According to r2SCAN+rVV10, the (001) surface of Ba3AlAs3 (space group Cmce) has an E_vac − E_VBM of 2.95 eV.
According to r2SCAN+rVV10, the (100) surface of HfTi5N4 (space group C2/m) has an E_surf of 1.97 J m-2.
At the DFT (PBEsol) level, the (110) surface plane of tetragonal YZr2N3 (space group I4/mmm, tetragonal) shows an E_vac − E_F of 2.07 eV.
At the DFT (r2SCAN) level, the (010) surface plane of orthorhombic Bi3NbO7 (space group C2221, orthorhombic) shows an E_surf of 0.51 J m-2.